Simulation summary

non-crystalline Zr0.62La0.38O0.72N0.72 | r²SCAN+rVV10 (remark: a learned potential made the glass) | density: 5.815 g/cm3 | E: 111 GPa | average cation coordination number: 5.79 | avg. bond length: 2.298 Å | formation energy E_f: -2.63 eV per atom
non-crystalline Sb9Se75S16 (at.%) | DFT-r2SCAN (remark: a learned potential made the glass) | ε(0): 9.30
amorphous Ge20Si12S38Te30 | r²SCAN+rVV10 (remark: a learned potential made the glass) | density: 3.765 g/cm3 | E: 19.1 GPa | average CN: 2.64 | avg. bond length: 2.380 Å | formation energy E_f: -0.265 eV per atom
amorphous Y38Si32Al30 oxide | DFT-r2SCAN (remark: a learned potential made the glass) | ε(0): 10.7
amorphous Ta45Si35La20 oxynitride with 34% N | DFT-r2SCAN (remark: a learned potential made the glass) | energy of formation: -2.404 eV per atom
non-crystalline C35B30N20Si15 (2.586 g/cm3) | DFT-r2SCAN (remark: a learned potential made the glass) | ε(0): 10.9
non-crystalline In2O3–ZnO (44.9 mol% In2O3, 55.1 mol% ZnO) | DFT-r2SCAN (remark: a learned potential made the glass) | ε(0): 13.6